DFT results

| formula | symmetry | case | method | remark | result | experiment |
|---|---|---|---|---|---|---|
| orthorhombic Bi1 O9 Sc2 V3 | Cmc21, orthorhombic | - | PBE+U | - | volume per atom 12 Å³/atom | - |
| orthorhombic ordered CoGe0.5Si0.5 | Pmn21, orthorhombic | - | WC | - | electronic DOS in a window of about ±0.2 eV centered on the Fermi energy 0.580 states/eV per atom; electron spin polarization in an energy window around EF -23.19 %; largest local magnetic moment (spin contribution) 0.308 μ_B | - |
| orthorhombic Co1 F4 Fe1 | Cmmm, orthorhombic | -1.6% uniaxial deformation along [010] | vdW-DF-C09 | without LO-TO splitting | top zone-centre optical mode 471 1/cm | - |
| rhombohedral O6 Pb1 Sc2 Sn1 | R3, rhombohedral | - | MACE-MPA-0 (machine-learned potential) | - | G_VRH 54.87 GPa; VRH Young's modulus 145.4 GPa; second-order elastic constant C11 237.1 GPa; second-order elastic constant C12 121.0 GPa; second-order elastic constant C13 89.78 GPa; second-order elastic constant C33 185.6 GPa | - |
| rhombohedral Bi1 Tl1 | R-3m, rhombohedral | - | PET-MAD-S 1.6 (machine-learned potential) | - | volume per atom 32 Å³/atom | - |
| B20 nickel monosilicide | P213, cubic | +1.5% uniaxial deformation along [110] | DFT-PBE | - | theoretical E_gap 0.0 eV | unstrained NiSi (Pnma): band gap 0 eV (metallic, no gap) |
| fluorite-type cobalt disilicide | Fm-3m, cubic | +2% (001) biaxial strain | RPBE | - | electronic DOS in a window of about ±0.2 eV centered on the Fermi energy 0.376 states/eV per atom; average Fermi velocity 6.908 10⁵ m/s; E_strain 6.411 meV atom⁻¹; average in-plane stress (tensile positive) 3.875 GPa | - |
| hexagonal S2 Sn1 Zn1 | P-6m2, hexagonal | - | HSE03 | - | theoretical lowest direct band-gap energy E_dir 0.934 eV | - |
| Ca2ZrHfO6 | R3m | - | SCAN | - | theoretical lowest direct band-gap energy E_dir 4.214 eV | - |
| monoclinic C2 Hf2 N3 Ti3 | Cm, monoclinic | - | DFT-PBEsol | - | lattice parameter a 10.22 Å; b 3.090 Å; c-axis lattice parameter 7.584 Å; volumetric mass density 8.980 g/cc; average nearest-neighbor distance 2.156 Å; β (conventional cell) 118.9 ° | - |
| Zr2SiGe | Pmn21 | -3% biaxial strain in the (001) plane, other dimensions held | DFT-r2SCAN | - | electronic DOS in a window of about ±0.2 eV centered on the Fermi energy 0.233 states/eV per atom | - |
| orthorhombic Al1 Nb1 O6 Pb2 | Amm2, orthorhombic | - | DFT-PBEsol | - | formation energy from the elements -2.2 eV per atom | - |
| cobalt dichloride | - | 2D form | DFT-HSE06 | - | largest local magnetic moment (spin contribution) 2.653 μ_B | - |
| tetragonal Fe1 Mn3 Ni12 | P4/mmm, tetragonal | +4.5% equibiaxial strain in (001), other strain components zero | SevenNet-l3i5 (machine-learned potential) | - | E_strain 53.13 meV atom⁻¹; average in-plane stress (tensile positive) 15.81 GPa | - |
| orthorhombic ordered Mg0.5Zn0.5F2 | Cmmm, orthorhombic | - | TPSS | - | theoretical lowest direct band-gap energy E_dir 5.340 eV | - |
| rhombohedral Cl6 Na2 Re1 | R-3, rhombohedral | - | optB86b-vdW | not the ground state | largest local magnetic moment (spin contribution) 2.351 μ_B | - |